Calculated properties

crystal; space group; case; theory; D(E) averaged from about 0.4 eV below to about 0.4 eV above E_F [states/eV per atom]
Hf2IrPtSi2; Pmc21; neutral Si self-interstitial, 24-atom cell; r²SCAN; 0.303
NbWS3Se; P3m1; As on the S site (site 3 of 3), 16.7% As; GFN1-xTB (tight binding); 0.751